r2SCAN ΔSCF on r2SCAN+rVV10 geometries predicts that a surface Si atom (bonded to 3 Si, and to Cl of the adsorbate; 0.3 Å below the adsorbate-free surface's top heavy atom) beside reacted SiCl4 (split into Cl3Si (on Si) and Cl (on Si)) on pristine p(2×2)-reconstructed Si(100) with buckled dimers (coverage 0.85 × 10¹⁴ cm⁻²) (remark: its lab check passed, but had no case like this; other products may be lower) has a core-level Si 2p3/2 binding energy (from the vacuum level of the adsorbate-free surface, calibrated to one measured line) of 105.11 eV, a core-level Si 2p3/2 binding-energy shift (relative to the substrate's own line) of 0.87 eV, an initial-state part of the Si 2p3/2 shift (relative to the substrate's own line) of 0.65 eV and a final-state (screening) part of the Si 2p3/2 shift (relative to the substrate's own line) of 0.22 eV.